DFT results

Task: estimate the RPBE ΔSCF on r²SCAN+rVV10 geometries result for a surface Mo atom (bonded to 10 Mo, and to Br of the adsorbate; level with the adsorbate-free surface's top heavy atom; one of 6 alike) beside intact adsorbed TiBr4 on uncovered (110) face of molybdenum (adsorption density 0.89 nm⁻²) (remark: its lab check passed, but had no case like this; partly dissociated, with a bond stretched by over 18%; at best metastable, as a reacted form is lower).
Answer: Mo 3d5/2 core-level binding energy relative to EF (calibrated against one experimental peak) 227.67 eV and Mo 3d5/2 core-level shift with respect to the substrate line -0.22 eV